formula & system & method & intrinsic atomic orbital charge on V [e] & intrinsic atomic orbital charge on the 1-hydroxyethane-1,1-diphosphonate ligand [e] & mean intrinsic atomic orbital charge per water ligand [e] & intrinsic atomic orbital charge on the hydroxide ligand [e] & intrinsic atomic orbital charge on the most positive H [e] & spin population on V \\
\hline
aqueous [V(C2H5O7P2)(OH)(H2O)3]⁻ & octahedral, triplet, ligand bound by 2 phosphoryl O, protonated at alcohol O and phosphoryl O; ligand, in any protonation state: 1-hydroxyethane-1,1-diphosphonate & ωB97M-V/SMD//B3LYP-D4 with no outer waters & 1.43 & -2.21 & 0.10 & -0.50 & 0.438 & 1.98 \\